Zn4S2SeTe (space group #123) by SevenNet-0 (machine-learned potential) => lowest zone-centre optic mode frequency (negative when imaginary) -120.8 cm^-1
hexalithium uranate (space group #166), +1% axial strain in the [1-100] direction by DFT (PBEsol) => lowest zone-centre optic mode frequency (negative when imaginary) 20.77 cm^-1, orientationally averaged electronic relative permittivity εr,∞ 3.209, static refractive index n(0) averaged over directions 1.791
Ga2Al4As3N3 (space group #156) by PET-OMat-S (machine-learned potential) => lowest zone-centre optic mode frequency (negative when imaginary) 27.53 cm^-1
MgY3Al2 (space group #123) by DFT (PBEsol) => lowest zone-centre optic mode frequency (negative when imaginary) 97.41 cm^-1
FeCu12In3 (space group P4/mmm) by MACE-MPA-0 (machine-learned potential) => lowest zone-centre optic mode frequency (negative when imaginary) 54.83 cm^-1
Pt3Ag5 (space group Cmmm) by DFT (PBEsol) => lowest zone-centre optic mode frequency (negative when imaginary) 80.13 cm^-1
Y2FeNiGe4 (space group #38) by DFT (r2SCAN) => lowest zone-centre optic mode frequency (negative when imaginary) 43.77 cm^-1
Ge4SPoTe2 (space group #42) by PET-MAD-S 1.6 (machine-learned potential) => lowest zone-centre optic mode frequency (negative when imaginary) -65.62 cm^-1
NbFe2Ni5 (space group #139) by DFT (PBEsol) => lowest zone-centre optic mode frequency (negative when imaginary) 104.0 cm^-1
Cs2U2O7 (space group C2/m), +0.75% biaxial strain in the (001) plane by DFT (PBEsol) => lowest zone-centre optic mode frequency (negative when imaginary) 39.06 cm^-1, orientationally averaged electronic relative permittivity εr,∞ 4.061, static refractive index n(0) averaged over directions 2.015
In6BAs7 (space group #160) by PET-MAD-S 1.6 (machine-learned potential) => lowest zone-centre optic mode frequency (negative when imaginary) 25.81 cm^-1
Ba3ZnP2O (space group #123) by DFT (PBEsol) => lowest zone-centre optic mode frequency (negative when imaginary) -126.0 cm^-1
SrMn3O4 (space group #123) by MACE-MPA-0 (machine-learned potential) => lowest zone-centre optic mode frequency (negative when imaginary) -52.95 cm^-1
HgCd3S3Te (space group #156) by PET-MAD-S 1.6+D3(BJ) (machine-learned potential) => lowest zone-centre optic mode frequency (negative when imaginary) 23.20 cm^-1
Mg5Pd4Pt (space group #123) by MACE-MPA-0 (machine-learned potential) (remark: doubtful: it relaxed to a cell whose proportions differ from the given one's by over 8%) => lowest zone-centre optic mode frequency (negative when imaginary) 52.35 cm^-1
La2ScAg (space group #139) by PET-OMat-S (machine-learned potential) => lowest zone-centre optic mode frequency (negative when imaginary) 49.24 cm^-1
Fe5Co2Ni5 (space group #12) by MACE-MPA-0 (machine-learned potential) => lowest zone-centre optic mode frequency (negative when imaginary) 129.6 cm^-1
Zr4TiC4 (space group #87) by DFT (PBEsol) => lowest zone-centre optic mode frequency (negative when imaginary) 212.5 cm^-1
AlMo3 (space group #71) by MACE-MPA-0 (machine-learned potential) => lowest zone-centre optic mode frequency (negative when imaginary) 138.7 cm^-1
Ca3MgGe4O12 (space group #6) by rigid-ion Morse (force field) => lowest zone-centre optic mode frequency (negative when imaginary) 41.75 cm^-1
RbBaTeF (space group #129) by PET-MAD-S 1.6+D3(BJ) (machine-learned potential) => lowest zone-centre optic mode frequency (negative when imaginary) 46.82 cm^-1
BaCaTaNbO6 (space group #216) by MACE-MPA-0 (machine-learned potential) => lowest zone-centre optic mode frequency (negative when imaginary) -141.3 cm^-1
HfIrAu (space group #63) by hybrid DFT (HSE06) => lowest zone-centre optic mode frequency (negative when imaginary) 47.14 cm^-1
AuInSTe (space group #160) by optB88-vdW => lowest zone-centre optic mode frequency (negative when imaginary) 14.72 cm^-1